The (100) surface of SrMgAu5 (I-4m2) (7.1 Å film) was studied in HSE06, where its calculated band gap equals 0.0 eV.
Within PBEsol, a neutral H interstitial defect in β1-K2UF6 (27-atom cell, from the pure elements) is found to have a formation energy of 1.3 eV.
Within PBEsol, ScHfAg (Pnma) is found to have a density of electronic states g(E) within roughly 0.4 eV on either side of the Fermi level of 1.009 states/eV per atom.
A neutral Li monovacancy (12-fold site) in Li10N3Br (P-6m2) (28-atom cell, from the pure elements) was studied in BLYP, where its formation energy equals 2.7 eV.
The (10-10) surface of Cd3S2Se (P63mc) (7.3 Å film) was studied in HSE12s, where its E_vac − E_CBM equals 4.0 eV.
a La2RuSi(11-20) slab (R3m) (6.3 Å film) was studied in r2SCAN, where its surface energy γ equals 1.0 J/m².
a ZrAgAl(100) slab (Cmcm) (9.3 Å film) was studied in r2SCAN+SOC, where its surface energy γ equals 1.6 J/m².
A neutral Ir-on-Zn antisite in Fe2IrZn (Cmmm) (32-atom cell, from the pure elements) was studied in BEEF-vdW (remark: doubtful: it includes the strain energy of another functional's geometry), where its formation energy equals 0.1 eV.
Y3RhPd2Ga3 (P-62m) was studied in MACE-MPA-0 (machine-learned potential), where its elastic stiffness c44 equals 52.09 GPa, its Voigt-Reuss-Hill Poisson ratio ν_VRH equals 0.348, its longitudinal wave velocity of the polycrystalline aggregate equals 4.225 km/s, its transverse elastic wave velocity in the polycrystal equals 2.038 km/s and its Debye temperature from elastic constants equals 251.3 K.
Rh3NiAl4 (P4/mmm) was studied in r2SCAN, where its density of electronic states g(E) within roughly 0.4 eV on either side of the Fermi level equals 0.346 states/eV per atom.
SnHfSe3 (P2_1/m) was studied in TASK, where its average electron effective mass equals 0.78 m_e.
Within MACE-MPA-0 (machine-learned potential), MnZn12 (Im-3) is found to have a formation energy of 0.0 eV per atom.
Tl2LiMnH6 (P-3m1) was studied in r2SCAN, where its atomic volume equals 13 Å³/atom.
Within HSE06, Hf3Si2 (P4/mbm) is found to have a density of electronic states g(E) within roughly 0.4 eV on either side of the Fermi level of 0.509 states/eV per atom.
Within HSE06, a neutral Ta-on-Se antisite in Ta3In2Se6 (C2) (33-atom cell) is found to have a density of electronic states g(E) within roughly 0.4 eV on either side of the Fermi level of 0.195 states/eV per atom.
Within r2SCAN+D3(BJ), P on the Se site in ordered CdS0.5Se0.5 (P-4m2) (1 in 8) is found to have a substitutional energy of 2.3 eV.